Simulation summary

Task: estimate the rVV10 result for BiClH2I3Sc (P3m1).
Answer: lowest optical phonon at the zone centre (negative if imaginary) -66.76 cm⁻¹

Task: estimate the DFT-PBEsol result for CoPt3Si4Y2 (P-4m2).
Answer: lowest optical phonon at the zone centre (negative if imaginary) 74.98 cm⁻¹

Q: What does MACE-MPA-0 (machine-learned potential) give for Ti5P6 (Cmmm)?
A: The lowest optical phonon at the zone centre (negative if imaginary) is -126.8 cm⁻¹.

Task: estimate the PET-OMAD-S (machine-learned potential) result for CGe3Si3Zr (P3m1).
Answer: lowest optical phonon at the zone centre (negative if imaginary) 53.69 cm⁻¹